Computed values

At the HSE06 on r2SCAN geometries level, a Ga atom (neighbours O at 1.84, 1.88 and 1.88 Å; H at 1.58 Å; nearest metal Zn at 2.91 Å; 1.58 Å from the defect) at an O vacancy holding two H (charge 0; as two H on metals; the missing O was bonded to 1 In and 2 Ga; nearest metals Ga at 1.6 Å, In at 2.2 Å, Ga at 2.5 Å, Zn at 2.9 Å and Ga at 3.6 Å) in low-density a-InGaZnO4 (ρ = 5.53 g/cm³) (remark: such values missed their lab check; a learned potential made the glass) shows a NQCC C_Q for Ga-71 of -19.1 MHz and a quadrupolar asymmetry parameter ηQ of 0.84.